H_i in a-Ga-Sn-Zn-O (Ga:Sn:Zn = 1:2:4); DD-PBE0 (remark: a learned potential made the glass; leaves out levels buried in the valence band); standard deviation over sites of the filled Kohn-Sham level of H (charge -1) 0.34 eV